Simulation summary

interstitial O in amorphous InGaZnO₄ (cooling rate of 3 × 10¹² K/s), at a site where it rests at charge 0 as a peroxide ion, with O bonded to Ga at 1.92 Å, In at 2.22 Å, and O bonded to Ga at 1.94 Å, In at 2.14 Å by DFT (r2SCAN) (remark: a learned potential made the glass; not checked against measurements, and a related check on crystals missed; a single hole may be bound too weakly; one site in one model) → transition level below conduction band (0/-1) 0.33 eV, transition level below conduction band (-1/-2) 0.63 eV, transition level above valence band (0/-1) 1.10 eV, transition level above valence band (-1/-2) 0.81 eV